DFT results

GW (G₀W₀@r2SCAN) gives junitoite (CaZn2Si2O7·H2O) a calculated band gap of 6.8 eV.

DFT-r2SCAN predicts that hexagonal V5CAs3 in P63/mcm has a mean Bader atomic volume of vanadium of 9.7 Å3, a mean Bader atomic volume of carbon of 10.1 Å3 and a mean Bader atomic volume of arsenic of 18.8 Å3.

DFT-r2SCAN gives tetragonal AgGeBO4 in I-4 a bulk modulus B of 126 GPa.

DFT-r2SCAN gives rhombohedral SrMn4S8 in R-3m a ρλ along the worst axis of 198 ×10⁻¹⁶ Ω m² and a charge-current spin polarization P_j of 14 %.

DFT-r2SCAN gives monoclinic Sr2AgAu6Al in C2/m a mean Bader atomic volume of strontium of 20.3 Å3, a mean Bader atomic volume of silver of 21.5 Å3, a mean Bader atomic volume of gold of 27.8 Å3 and a mean Bader atomic volume of aluminum of 7.3 Å3.

DFT-HSE06 gives orthorhombic Rb2RhS2 in Immm a largest absolute integrated magnetization in any Rh atomic sphere of 0.64 Bohr magnetons.

r2SCAN+U gives triclinic Sr12Mn6O23 in P-1 an electron density-of-states effective mass of 1.2 m_e, a CB effective density of states at room temperature of 3.2e+19 cm^-3, a separation between the lowest conduction band and the next one of the same spin of 0.79 eV, an energy of the opposite-spin conduction band minimum above the CBM of 0.61 eV, an effective mass of holes of 6.7 m_e and an effective hole mass for density of states calculations of 7.4 m_e.

DFT-r2SCAN predicts that CsNpF6 in R-3 has a total magnetic moment per atom of 0.2 μB per atom.

DFT-r2SCAN gives monoclinic Ba2Sr2Ag3 in C2/m a density of states at the Fermi level of 0.71 per eV per atom.

r2SCAN+rVV10 gives CsHgAsSe3 in P21/c a calculated direct band gap of 1.84 eV and a calculated E_g (with SOC) of 1.74 eV.

r2SCAN+rVV10 predicts that orthorhombic La2SnBi5 in Cmmm has an ε″ (interband, 0.5 eV) of 103, an ε″ (interband, 0.75 eV) of 62, an ε″ (interband, 1 eV) of 45, an ε″ (interband, 1.25 eV) of 31, an ε″ (interband, 1.5 eV) of 28 and an ε″ (interband, 2 eV) of 22.

r2SCAN with spin–orbit coupling gives tetragonal Li2TlTaS4 in I-42m a hole-band spin splitting of 0.00 meV, a spin-splitting coefficient α_VB of 0.06 eV Å, a SOC-induced conduction-band spin splitting of 41 meV and a spin-splitting parameter α of the conduction band of 0.29 eV Å.

DFT-r2SCAN predicts that rhombohedral Ta6Mo in R-3m has a nearest-neighbour Ta–Ta distance of 2.74 Å and a Ta–Mo nearest-neighbor distance of 2.78 Å.

DFT-r2SCAN gives LaMg4Ga2 in Cmmm an elastic tensor component C44 of 44.0 GPa, an elastic tensor component C55 of 47.3 GPa and an elastic tensor component C66 of 43.8 GPa.

DFT-r2SCAN gives triclinic YCuMo2O8 in P1 an electron density-of-states effective mass of 2.7 m_e, a CB effective density of states at room temperature of 1.1e+20 cm^-3, an energy offset of the second conduction band from the first of 0.53 eV, an effective mass of holes of 3.6 m_e, an effective hole mass for density of states calculations of 3.4 m_e and an effective density of states at the valence band edge at room temperature of 1.6e+20 cm^-3.

DFT-r2SCAN predicts that Ca2NiIrSn4 in Amm2 has a mean Bader atomic volume of calcium of 14.1 Å3, a mean Bader atomic volume of nickel of 17.6 Å3, a mean Bader atomic volume of iridium of 26.2 Å3 and a mean Bader atomic volume of tin of 25.9 Å3.

DFT-r2SCAN gives tetragonal RuRh6Ga in P4/mmm an unscreened intraband plasma energy of 5.43 eV, a smallest principal Drude plasma energy ħω_p of 3.66 eV, a Q_LSP (−ε′/ε″) at 633 nm of 0.75, an opaque-surface solar absorptance α_sol of 23 %, a VLT (10 nm film) of 10 % and a width of the energy range where the principal components of Re ε differ in sign of 0.00 eV.

DFT-r2SCAN gives TiCu2P2 in P-3m1 a bulk modulus B of 139 GPa.

DFT-r2SCAN gives VPd2Pt in P21/m a highest spin moment in any atom-centred sphere of 1.21 Bohr magnetons.

DFT-r2SCAN predicts that monoclinic K2SbB3O8 in P21/c has a number of electrons in occupied 2p states per B atom of 1.1, a DOS-weighted average of E − E_VBM over occupied B 2p states of -4.69 eV, a number of electrons in occupied 2p states per O atom of 5.0 and a DOS-weighted average of E − E_VBM over occupied O 2p states of -2.62 eV.

DFT-r2SCAN predicts that the Mössbauer signal from 99Ru nuclei in monoclinic BaCuRuF7 in Cc has an isomeric shift of ruthenium referred to Ru metal of -0.74 mm/s, an e²qQ for Ru of -1.54 mm/s, an electric field gradient V_zz at Ru of -19.9 ×10²¹ V/m² and an asymmetry parameter of the electric field gradient at Ru of 0.08.

r2SCAN+rVV10 gives rhombohedral CsInH in R-3m a mean Bader charge on cesium atoms of 0.71 e, a mean Bader charge on indium atoms of -0.13 e and a mean Bader charge on hydrogen atoms of -0.58 e.

DFT-r2SCAN predicts that monoclinic LaAsO in P21/m has an average interband contribution to Im(ε) in the 800–2500 nm range of 9.5.

r2SCAN with spin–orbit coupling gives Ba3Al2Te6 in C2/c a hole-band spin splitting of 0.00 meV, a spin-splitting coefficient α_VB of 0.00 eV Å, a SOC-induced conduction-band spin splitting of 0.00 meV and a spin-splitting parameter α of the conduction band of 0.00 eV Å.